h-boron nitride, Zr_B / DD-RSH-CAM / shortest Zr–N separation, defect charge -2: 2.05 Å / zirconium displacement from the lattice site in the -2 charge state: 1.19 Å